* TcRu3 (10-10) (space group P63/mmc): DFT-r2SCAN work function 4.67 eV
* ZrReSi (10-10) (space group P-62m): DFT-r2SCAN work function 3.99 eV
* DyPtAu (30-32) (space group P-62m): DFT-r2SCAN work function 3.76 eV
* LuYCo2C2 (space group Pmmm), (102) surface: DFT-r2SCAN work function 2.84 eV
* NaInSb (10-10) (space group P-3m1): r2SCAN+rVV10 work function 3.19 eV
* FeCo3Ni3B3 (10-10) (space group P63mc): DFT-r2SCAN work function 4.77 eV
* antiperovskite Fe3ZnN (310): DFT-r2SCAN work function 4.13 eV
* Ti3W4C5 (01-18) (space group R-3m): DFT-r2SCAN work function 3.92 eV
* Ti2Co2In (110) (space group P4/mbm): DFT-r2SCAN work function 4.19 eV
* SmCoSi2 (space group Cmcm), (110) surface, no spin: DFT-r2SCAN work function 3.16 eV
* Cu2Sb-type manganese aluminum germanide (001): DFT-r2SCAN work function 4.65 eV
* Co2Be (space group I4/mcm), (211) surface: DFT-PBEsol work function 4.86 eV
* ScNi2Pd4 (010) (space group P21/m): DFT-r2SCAN work function 4.53 eV
* Hf2Mn3Si (0001) (space group P63/mmc): DFT-r2SCAN work function 3.62 eV
* Fe9Si (01-18) (space group R-3m): DFT-r2SCAN work function 3.76 eV
* Fe3RhAl4 (104) (space group P4/mmm): DFT-r2SCAN work function 4.63 eV
* MnCo3 (space group P63/mmc), (20-21) surface: DFT-r2SCAN work function 4.54 eV
* Fe7Al (space group C2/m), (11-1) surface: DFT-r2SCAN work function 4.09 eV
* LiPt2Al (100) (space group P21): DFT-r2SCAN work function 4.13 eV
* Ni3Sn4 (112) (space group C2/m), nonmagnetic calculation: DFT-r2SCAN work function 4.43 eV
* Mg3Co2Ru (10-11) (space group P-3m1): DFT-PBEsol work function 3.52 eV
* VPdSi (112) (space group Pnma): DFT-r2SCAN work function 4.63 eV
* MnGe (space group P63/mmc), (10-12) surface: DFT-r2SCAN work function 4.85 eV
* L21 Fe2VGa (311): DFT-r2SCAN work function 4.08 eV
* L11 PtCu (01-12): DFT-r2SCAN work function 5.31 eV
* CoCuGa2 (110) (space group Fm-3m): DFT-r2SCAN work function 4.68 eV
* Sc2GeTe (10-14) (space group R-3m): DFT-r2SCAN work function 4.19 eV
* ScPtZn2 (110) (space group Fm-3m): DFT-r2SCAN work function 4.39 eV
* TiC6 (01-15) (space group R-3m): DFT-r2SCAN work function 4.04 eV
* Ca3GeS2 (111) (space group Cmcm): DFT-r2SCAN work function 2.72 eV
* Zr5N6 (130) (space group Cmcm): DFT-r2SCAN work function 2.36 eV
* Au2Ga3Al (space group C2221), (310) surface: DFT-r2SCAN work function 4.50 eV